First-principles data

| compound | case | theory | remark | E(-1/-2) − Ev, 1L-WS2 [eV] |
|---|---|---|---|---|
| interstitial O near the interface of amorphous HfO2 on monolayer WS2 | 0.3 Å into the monolayer WS2 from interface 1, bonded to 3 Hf at charge +1, bonded to 3 Hf at charge -2 | r2SCAN+rVV10 | one site in one model; a metastable level in HSE06; the glass itself may hold the carrier; its depth differs with its charge; the same calculation in HSE06 missed its lab check | 0.02 |